monoclinic cerium zirconium oxide (Ce3ZrO8) [C2/c] was studied in r2SCAN0, where its calculated bandgap equals 4.6 eV. Measurements on ZnTe (F-43m) find a band gap of 2.26 eV (cubic, 300 K). Within GW (G₀W₀@PBE), cubic zinc telluride [F-43m] is found to have a calculated bandgap of 2.0 eV.